We ran r2SCAN+rVV10 on Ti3MoCo2Si3 (space group Amm2) and found that its density of states within about 0.2 eV of the Fermi level is 0.541 states/eV per atom.